{"compound": "Ga7P4As3", "space_group": "R3m", "method": "PBEsol", "remark": "doubtful", "mean electronic dielectric constant ε_∞": 11.82, "polarization-averaged long-wavelength refractive index": 3.438}
{"compound": "Ta2Ru3Al", "space_group": "P4/mmm", "method": "r2SCAN", "c-axis resistivity–mean free path product [10⁻¹⁶ Ω m²]": 58.86}
{"compound": "CaYIr2Al", "space_group": "C2", "method": "HSE12s", "calculated energy band gap [eV]": 0.00}
{"compound": "Al4P2AsSb", "space_group": "P3m1", "method": "PET-OMat-S (machine-learned potential)", "incompressibility [GPa]": 66}
{"compound": "scandium nitride", "space_group": "R3m", "method": "mTASK", "calculated direct band gap [eV]": 4.034, "observed": "ScN (rock-salt, Fm-3m): smallest direct gap 2.1 eV"}
{"compound": "GeSeSO8", "space_group": "Cm", "method": "LDA", "average volume per atom [Å³/atom]": 12.8}
{"compound": "Ba2CaB2Te2Se4", "space_group": "P-1", "method": "r2SCAN", "ΔE_f [eV/atom]": -1.22}
{"compound": "HZO", "space_group": "Cmmm", "method": "WC", "calculated energy band gap [eV]": 3.58}
{"compound": "aluminum sulfide", "space_group": "C2/m", "method": "HSE06+D3(BJ)", "average volume per atom [Å³/atom]": 21.6}
{"compound": "Cs3RbAu2Bi2", "space_group": "Pm", "method": "PBEsol+D3(BJ)", "remark": "doubtful: it relaxed to a cell whose proportions differ from the given one's by over 8%", "directional harmonic mean hole mass ⟨1/m_h*⟩⁻¹ [m₀]": 1.793}
{"compound": "ZrTiV4", "space_group": "F-43m", "method": "PBEsol", "near-Fermi-level density of states (DOS, window half-width ≈ 0.2 eV) [states/eV per atom]": 1.989, "VRH shear modulus G [GPa]": 3.38, "aggregate Young's modulus Y (VRH) [GPa]": 10.07, "elastic stiffness coefficient c11 [GPa]": 155.1, "elastic stiffness coefficient c12 [GPa]": 152.8, "elastic stiffness coefficient c44 [GPa]": 6.78}
{"compound": "Ba2SrO3", "space_group": "Cmcm", "system": "at 4.5 GPa", "method": "PBEsol", "softest optical mode frequency at q = 0 (negative if unstable) [cm⁻¹]": 96.45, "mean electronic dielectric constant ε_∞": 4.588, "polarization-averaged long-wavelength refractive index": 2.142}
{"compound": "VWRhPt", "space_group": "Pmmm", "system": "+1.5% shear strain between [100] and [001]", "method": "PET-OMat-S (machine-learned potential)", "elastic strain energy [meV atom⁻¹]": 1.622, "shear stress τ [GPa]": 2.391}
{"compound": "MgCd4S5", "space_group": "R3m", "system": "biaxial ε_∥ = -2.4%, (11-20) plane", "method": "HSE06", "average volume per atom [Å³/atom]": 24.3}
{"compound": "Sc2TiZn", "space_group": "P4/mmm", "method": "BLYP", "near-Fermi-level density of states (DOS, window half-width ≈ 0.2 eV) [states/eV per atom]": 1.129, "average band velocity magnitude at E_F [10⁵ m/s]": 1.959}
{"compound": "YPdAu4", "space_group": "R3m", "method": "r2SCAN", "remark": "without LO-TO splitting", "highest-frequency Γ mode without LO–TO splitting [cm⁻¹]": 250}